Within optB86b-vdW, the SnS2/Ga2S3 heterobilayer with polar α-In2Se3-type Ga2S3 (1×1 polar layer strained to the 1×1 SnS2 lattice, with its polarization and tetrahedrally coordinated side toward the overlayer) (remark: not checked against measurements) is found to have an interlayer binding energy of 19.61 meV/Å², an interlayer gap Δz between the interfacial atomic planes of 3.010 Å and an electrostatic potential jump across the slab, top minus bottom vacuum of 1.288 V.